formula; symmetry; case; method; remark; result
wurtzite AlN with Ca on 25% of the cation sites and Ge on 25% of the cation sites; -; stress-free, one quasi-random Al24Ca12Ge12N48 cell; HSE06; the same calculation in r2SCAN+rVV10 missed its lab check; "optical permittivity perpendicular to c 4.68; optical permittivity along c 4.76"
GaN; P6₃mc, hexagonal; I1 stacking fault on (0001), εxx = εyy = +2%, with x and y in the plane; HSE06 on r2SCAN geometries; not checked against measurements; fault energy 41.8 mJ/m²
α-Al₂O₃; R3̄c, rhombohedral; Rhᵢ defect, spin magnetic moments of 1 and 2 μB in charge states +2 and +1, respectively; HISS; "the carrier changes its orbital on the way; from an extrapolated curve; such barriers missed their lab check, and real ones can be far lower"; classical capture barrier from the configuration-coordinate curves (hole capture at charge +1) 1.23 eV
polar orthorhombic (Pca21) ZrO₂ with Ba on 3.12% of the cation sites and compensating vacancies on 1.56% of the O sites; -; (111) epitaxial film, 0% biaxial strain, alloy modeled by one Zr₃₁BaO₆₃ SQS; r2SCAN+rVV10; -; "volume per cation site 34.20 Å³; mean polar displacement of the anions from their fluorite sites 0.291 Å; mean in-plane stress (positive if tensile) -0.2 GPa"
amorphous oxide with a metal composition of In:Ga:Zn = 5:1:6; -; "In atom (bonded to 5 O; to 6 O without the defect; 3.32 Å from the defect) at interstitial H (charge -1; as H on metal; nearest metals In at 1.8 Å, Zn at 2.2 Å, Zn at 2.5 Å, Zn at 3.2 Å and In at 3.3 Å)"; r2SCAN; "such values missed their lab check, which had only other elements; a learned potential made the glass; usually not the lowest form at this charge"; "quadrupole coupling C_Q of ¹¹⁵In 315 MHz; field-gradient asymmetry η 0.32"
wurtzite GaN with Mg on 8.33% of the cation sites and Si on 8.33% of the cation sites; -; (0001) film at 0% biaxial strain, one quasi-random Ga40Mg4Si4N48 cell, single domain; r2SCAN+rVV10; this method missed its lab check; piezoelectric constant d33,f of a clamped film (along its normal) 2.13 pm/V
Ti_5 cluster on the clean TiC(100) surface; -; -; r2SCAN+rVV10; "this method missed its lab check; reactions weren't searched for, so a lower one may exist"; energy of a form that breaks surface bonds, relative to the lowest intact form -0.31 eV
benzaldehyde adsorbed on Ru(0001), with a quarter layer of O in hcp hollows (2×2); -; molecular adsorption, coverage 0.99 nm⁻²; rev-vdW-DF2; a bond of the surface opens; shortest bond from adsorbate O to surface Ru 2.03 Å
amorphous oxide with a metal composition of In:Ga:Zn = 2:2:1; -; O atom (bonded to 1 In and 2 Zn at 1.91 to 2.11 Å), pristine, quenched model 3; HSE06 on r2SCAN geometries; "such values missed their lab check; a learned potential made the glass"; quadrupole coupling C_Q of ¹⁷O 5.10 MHz
Si-doped wurtzite Al₀.₇₅Sc₀.₂₅N with Si on 6.25% of cation sites and charge-compensating vacancies on 2.08% of cation sites; -; (0001) epitaxial film, +3% biaxial strain, alloy modeled by one Al₃₂Sc₁₂Si₃N₄₈ SQS; r2SCAN+rVV10; -; "volume per cation site 22.87 Å³; c/a ratio 1.458; mean internal parameter u 0.4079; mean in-plane stress (positive if tensile) 9.1 GPa"
a 5-layer stack of WSe2 in AbA CaC AcA CaC AbA stacking; -; sites lettered from the bottom, anions in capitals; rev-vdW-DF2; not checked against measurements; "lattice constant (fixed at the lone layer's) 3.299 Å; interlayer binding energy (per interface) 22.78 meV/Å²; electrostatic potential step (vacuum above minus below) 0.0 mV; out-of-plane 2D polarization (positive upward) 0.000 pC/m"
TS2 (aqueous Ge–Si cleavage by OH⁻, Ge(SiH₃)(OH)₂-SiH₃ cluster model of SiGe); -; "3 further explicit waters, etchant at 1 mol/L, associative path; at this point: Ge-Si breaks"; B3LYP-D4/C-PCM; -; "Ge-Si distance (bond to the leaving group) 3.411 Å; magnitude of the imaginary frequency 55 cm-1"